Computed values

formula  space group  system  method  result
Mo2 Pt1 Se2 Te4  No. 156  -  rev-vdW-DF2  volume per atom 24.3 Å³/atom
C1 Hf3 N3 Ti1  No. 99  +2% equibiaxial strain in (110)  r2SCAN  DOS within ~0.2 eV of E_F 0.306 states/eV per atom; direction-averaged in-plane stress σ_ip (positive for tension) 10.76 GPa